Formula & Symmetry & Case & Method & Calculated E_gap [eV] \\
\hline
Y3ScC2Te2 & P3m1 & lattice fixed to that of Y3ScC2Se2 & HSE06 hybrid DFT & 0.0 \\
Lu2CrO6 & I-42m & sheared by +1.5% between the [110] and [001] axes & revTPSS & 2.2 \\
Na2ZnOTe & P4/mmm & - & HSE06 hybrid DFT & 0.0 \\
VSe2 & P63mc & lattice fixed to that of VS2 & HSE06+D3(BJ) & 0.0 \\
Pt3TeS2Se3 & Cm & - & rVV10 & 0.0 \\
SrAlGa4 & P6/mmm & on the lattice of SrMgGa4 & HISS & 0.0 \\
CuHg2As2O8 & P-1 & - & B3LYP & 3.5 \\
ordered Mg0.5Hg0.5O & R-3m & - & HSE06 hybrid DFT & 3.3 \\